Calculated properties

[HSE] C vacancy near the interface of SiO2 on 4H-SiC(11-20), at a depth of 6.8 Å in the 4H-SiC from interface 2, site bound to 4 Si (remark: one site in one model; this method missed its lab check): Hubbard U of the defect level, U_eff, with q = +1 as the middle charge state = 0.05 eV, Hubbard U of the defect level, U_eff, with q = 0 as the middle charge state = 1.19 eV, Hubbard U of the defect level, U_eff, with q = -1 as the middle charge state = -0.09 eV